HSE06+BSE predicts that Pb2AlNbO6 (space group Fm-3m) (-1.2% uniaxial strain along [110]) has a refractive index at 589 nm with excitons of 2.630.

HSE06+BSE predicts that GeO8SiSr4 (space group Cmmm) has a refractive index at 589 nm with excitons of 2.004.

HSE06+BSE gives Al2Cd2F2GeO8Si (space group C2) (uniaxially strained by -0.8% along [010]) a refractive index at 589 nm with excitons of 1.859.

HSE06+BSE gives Ruddlesden-Popper Ba2O4Zr (space group I4/mmm) (applied [001]–[100] shear of +3%) a refractive index at 589 nm with excitons of 2.168.

HSE06+BSE predicts that α-PbO2-type GeO2 (space group Pbcn) (-3% biaxial strain in the (010) plane, other dimensions held) has a refractive index at 589 nm with excitons of 1.937. Experimentally, unstrained GeO2 (amorphous) has a refractive index of 1.607 (at 589 nm).

HSE06+BSE gives tetragonal silicon disulfide (space group I-42d) (at 6 GPa) a refractive index at 589 nm with excitons of 2.596.

HSE06+BSE predicts that BaCa3S4 (space group Cmmm) has a refractive index at 589 nm with excitons of 2.416.

HSE06+BSE predicts that Al5Ga3N8 (space group C222) has a refractive index at 589 nm with excitons of 2.380.